Task: estimate the LDA on r2SCAN+rVV10 geometries result for a slab model of the monoclinic Hf0.5Zr0.5O2 (110) surface (P21/c, free-standing, 8 cation layers) (Hf and Zr in alternate planes, with 3 HCl taken up on each face per 38 Å² cell) (remark: not checked against measurements).
Answer: γ_surf (mean of both faces, relative to the crystal and free HCl at 0 K) -0.55 J/m², E − E_ref (ref.: bulk monoclinic P21/c with isolated HCl at 0 K) -163.0 meV per cation, ΔE_bulk of the parent phase relative to the m-phase (P21/c) 0.3 meV per cation and ΔE_ads per HCl vs. the bare slab (exothermic if negative) -1.738 eV